PdSrF6 (R-3) by HSE06 → calculated smallest valence-to-conduction band separation at the same k-point 4.43 eV, calculated band gap including spin-orbit coupling 4.32 eV
BeRb2GeCl6 (R3m) by HSE06 → calculated smallest valence-to-conduction band separation at the same k-point 4.63 eV, calculated band gap including spin-orbit coupling 4.46 eV
TiY2BaN4 (Cmcm) by HSE06 → calculated smallest valence-to-conduction band separation at the same k-point 2.46 eV, calculated band gap including spin-orbit coupling 2.18 eV
Pu2GaBa3O9 (P3) by r2SCAN+U → calculated smallest valence-to-conduction band separation at the same k-point 1.32 eV, calculated band gap including spin-orbit coupling 1.26 eV
MoSiP3O11 (R-3c) by HSE06 → calculated smallest valence-to-conduction band separation at the same k-point 4.38 eV
potassium hexachloroniobate(IV) (K2NbCl6) (P4/mnc) by HSE06 → calculated smallest valence-to-conduction band separation at the same k-point 1.40 eV
ZrCuRbTeSe2 (Cmcm) by HSE06 → calculated smallest valence-to-conduction band separation at the same k-point 0.43 eV, calculated band gap including spin-orbit coupling 0.34 eV, calculated minimum direct band gap with spin-orbit coupling 0.34 eV
C6H5N3OS (P21) by r2SCAN+rVV10 → calculated smallest valence-to-conduction band separation at the same k-point 2.82 eV
NbLa2CaO6 (R-3) by HSE06 → calculated smallest valence-to-conduction band separation at the same k-point 2.09 eV
Mg2EuH6 (P4/mmm) by HSE06 → calculated smallest valence-to-conduction band separation at the same k-point 1.53 eV
CeK2I4Cl2 (C2/m) by HSE06 → calculated smallest valence-to-conduction band separation at the same k-point 1.89 eV, calculated band gap including spin-orbit coupling 1.59 eV, calculated minimum direct band gap with spin-orbit coupling 1.72 eV
C28H24N2O4S2 (P-1) by HSE06 → calculated smallest valence-to-conduction band separation at the same k-point 3.45 eV, calculated band gap including spin-orbit coupling 3.45 eV
C32H20Cl4Cu2N2O8 (C2/m) by r2SCAN+rVV10 → calculated smallest valence-to-conduction band separation at the same k-point 1.38 eV
MgCoO5P (P-1) by r2SCAN+U → calculated smallest valence-to-conduction band separation at the same k-point 1.63 eV
TcBa2LiH6 (P-3m1) by HSE06 → calculated smallest valence-to-conduction band separation at the same k-point 2.61 eV, calculated band gap including spin-orbit coupling 2.50 eV
Na2InCl5 (Cmcm) by r2SCAN+rVV10 → calculated smallest valence-to-conduction band separation at the same k-point 3.61 eV